intermediate of the gas-phase silylation Rh(C2H4)2(acac) + Si2H6 → Rh(C2H4)2(SiH3) + SiH3OC(CH3)(CHC(CH3)(O)), singlet, whose only reacting bonds are the old Rh-O and the new Rh-Si; acac: acetylacetonate / PW6B95-D3(BJ)//ωB97X-D3(BJ) (remark: not checked against measurements) / enthalpy relative to the separated reactants at 298 K -47.1 kJ mol⁻¹
W(110) surface, no adsorbates or surface termination groups, reaction SiH4 → SiH3* + H* (dissociative adsorption), 1.13 nm² surface cell / rev-vdW-DF2//r²SCAN+rVV10 (remark: not checked against measurements) / energy of adsorption before reaction, with negative values for bound states -2.65 eV / reaction energy ΔE, separated reactants → product -2.99 eV